Simulation summary

bare Cu(111), reaction C4H7O2* + H2 → nPrCOOH + H* at a full inhibitor layer of butanoic acid (bound by nPrCOOH → C4H7O2* + ½ H2; 6.1 per nm²), 1.48 nm² cell, gas at 10 Pa | transition-state theory on r2SCAN+rVV10 (remark: this method missed its lab check on layers' densities and losses) | log10 of the net rate per site in s⁻¹ at 150 °C, for this reaction in the absence of competing ones: -4.4 | log10 of the net rate per site in s⁻¹ at 250 °C, for this reaction in the absence of competing ones: -3.0 | log10 of the net rate per site in s⁻¹ at 350 °C, for this reaction in the absence of competing ones: -2.1 | log10 of the net rate per site in s⁻¹ at 450 °C, for this reaction in the absence of competing ones: -1.4
HfO2(-111) (monoclinic, hydroxylated, terminal OH 2.3/nm², bridging OH 2.3/nm²), reaction O-H* + MoO2Cl2 → O-MoO2Cl* + HCl at a full inhibitor layer of butanethiol (bound by BuSH + OH* → C4H9S* + H2O; 3.8 per nm²), at a gas pressure of 10 Pa, in a 1.31 nm² simulation cell | transition-state theory on rev-vdW-DF2//r2SCAN+rVV10 (remark: not checked against measurements; from a constrained structure, not a true saddle; the inhibitors move aside, over an unknown barrier; the products lie above the transition state; the separated products may be too high; with estimated vibrations) | log10 of the net rate per site in s⁻¹ at 250 °C, for this reaction in the absence of competing ones: -7.5 | log10 of the net rate per site in s⁻¹ at 400 °C, for this reaction in the absence of competing ones: -5.4 | log10 of the net rate per site in s⁻¹ at 550 °C, for this reaction in the absence of competing ones: -4.2
Ru(0001) (clean surface), reaction Ru(tmm)(CO)3 → Ru(tmm)(CO)2* + CO* (Ru(tmm)(CO)3 = tricarbonyl(trimethylenemethane)ruthenium) at a full inhibitor layer of benzenethiol (bound by PhSH → C6H5S* + ½ H2; 1.9 per nm²), less one molecule per cell,, at a gas pressure of 10 Pa, in a 1.57 nm² simulation cell | transition-state theory on r2SCAN+rVV10 (remark: not checked against measurements; an unconfirmed saddle; the inhibitors move aside, over an unknown barrier; the product can fall back, so it assumes a further step that takes 1 s; with estimated vibrations) | log10 of the net rate per site in s⁻¹ at 150 °C, for this reaction in the absence of competing ones: 1.4 | log10 of the net rate per site in s⁻¹ at 250 °C, for this reaction in the absence of competing ones: 1.1 | log10 of the net rate per site in s⁻¹ at 350 °C, for this reaction in the absence of competing ones: 1.0
pristine TiN(100), reaction [C11H19O2]* + Ru(EtCp)2 → EtCp* + [C11H19O2]Ru(EtCp)* (Ru(EtCp)2 = bis(ethylcyclopentadienyl)ruthenium) at a full inhibitor layer of 2,2,6,6-tetramethyl-3,5-heptanedione (enol) (bound by Hthd → C11H19O2* + ½ H2; 1.7 per nm²), at a gas pressure of 10 Pa, in a 1.78 nm² simulation cell | transition-state theory on optB88-vdW//r2SCAN+rVV10 (remark: not checked against measurements; from a constrained structure, not a true saddle; its electronic state is in doubt; the final products' energy is unknown; with estimated vibrations) | log10 of the net rate per site in s⁻¹ at 150 °C, for this reaction in the absence of competing ones: -64.5 | log10 of the net rate per site in s⁻¹ at 250 °C, for this reaction in the absence of competing ones: -52.3 | log10 of the net rate per site in s⁻¹ at 350 °C, for this reaction in the absence of competing ones: -44.1
α-cristobalite SiO2(101) with 4.9 Si-H per nm², reaction Si-H* + Ru(PhEt)(Et-chd) → Si-Ru(Et-chd)(PhEt·H)* (Ru(PhEt)(Et-chd) = (1-ethyl-1,4-cyclohexadiene)(ethylbenzene)ruthenium), 1.63 nm² cell, gas at 10 Pa | transition-state theory on HSE06-D3(BJ)//r2SCAN+rVV10 (remark: r2SCAN+rVV10 missed its lab check on sticking probabilities; a lower path may exist; the path runs on past a lower product; the product can fall back, so it assumes a further step that takes 1 s; with estimated vibrations) | log10 of the net rate per site in s⁻¹ at 150 °C, for this reaction in the absence of competing ones: -17.9 | log10 of the net rate per site in s⁻¹ at 250 °C, for this reaction in the absence of competing ones: -17.1 | log10 of the net rate per site in s⁻¹ at 350 °C, for this reaction in the absence of competing ones: -16.5 | log10 of the net rate per site in s⁻¹ at 450 °C, for this reaction in the absence of competing ones: -16.1
W(110) (clean surface), reaction Hf(MeCp)2Me(OMe) → C14H19HfO* + H* (by C-H scission; Hf(MeCp)2Me(OMe) = methoxo(methyl)bis(methylcyclopentadienyl)hafnium) at a full inhibitor layer of butanethiol (bound by BuSH → C4H9S* + ½ H2; 6.1 per nm²), at a gas pressure of 10 Pa, in a 1.48 nm² simulation cell | transition-state theory on rev-vdW-DF2//r2SCAN+rVV10 (remark: not checked against measurements; from a constrained structure, not a true saddle; the final products' energy is unknown; with estimated vibrations) | log10 of the net rate per site in s⁻¹ at 150 °C, for this reaction in the absence of competing ones: -89.8 | log10 of the net rate per site in s⁻¹ at 250 °C, for this reaction in the absence of competing ones: -73.4 | log10 of the net rate per site in s⁻¹ at 350 °C, for this reaction in the absence of competing ones: -62.3